{"compound": "amorphous In0.6Si0.4O1.46N0.16 on 4H-SiC", "method": "r2SCAN with hybrid band edges", "remark": "a learned potential made the glass; this method failed a lab check: barrier for electrons", "electron barrier [eV]": -1.62}
{"compound": "R-3m RbNdS2(10-14) on F-43m CdS(110)", "method": "r2SCAN+rVV10 with HSE06 band edges", "remark": "4f levels left out", "valence offset (film less substrate) [eV]": -0.03, "conduction offset (film less substrate) [eV]": 0.94}
{"compound": "AlSi/amorphous Al2O3 interface", "method": "r2SCAN meta-GGA", "remark": "a learned potential made the glass; this method failed a lab check: effective work function on HfO₂", "effective work function [eV]": 3.846}
{"compound": "InAs(110)/cubic CdS(110) interface", "method": "r2SCAN+rVV10 with HSE06 band edges", "remark": "this method missed its lab check", "conduction offset (film less substrate) [eV]": -0.43}
{"compound": "TiH2 on 4H-SiC(0001)", "method": "r2SCAN with HSE06 band edges", "remark": "this method failed its lab check", "electron barrier [eV]": 0.60, "hole barrier [eV]": 2.53}
{"compound": "I-42d CdSnP2(100) on I-42d CdGeAs2(100), fit 3", "method": "r2SCAN+rVV10", "work of separation [J/m²]": 1.67, "shortest distance across [Å]": 2.34, "interface dipole [eV]": 0.02}
{"compound": "amorphous Sc0.7Be0.3O0.82N0.35 on GaN", "method": "r2SCAN with hybrid band edges", "remark": "a learned potential made the glass", "hole barrier [eV]": -0.032}
{"compound": "interface of AlAsP (P fraction 0.1875) with AlGaAs (Al fraction 0.3125) on GaAs(001)", "method": "HSE06+SOC", "electron barrier from the first layer into the second [eV]": 0.232, "hole barrier from the first layer into the second [eV]": -0.474, "theoretical first layer's gap [eV]": 1.959, "theoretical second layer's gap [eV]": 1.718}
{"compound": "hexagonal MoTe2(0001)/CuBSe2(110) interface", "method": "r2SCAN+rVV10 with HSE06 band edges", "valence offset (film less substrate) [eV]": 0.48, "conduction offset (film less substrate) [eV]": -0.65}
{"compound": "Cu3VS4(110)/TcP3(100) interface", "method": "r2SCAN+rVV10 with HSE06 band edges", "valence offset (film less substrate) [eV]": -0.35, "conduction offset (film less substrate) [eV]": 0.70}
{"compound": "PtCoO2(0001) deposited on ferroelectric orthorhombic HfO2(210)", "method": "r2SCAN+rVV10", "shortest distance across [Å]": 1.98, "interface dipole [eV]": 0.84}
{"compound": "Pt5Ga3 on CdS(10-10)", "method": "r2SCAN meta-GGA", "interface energy [J/m²]": 0.76}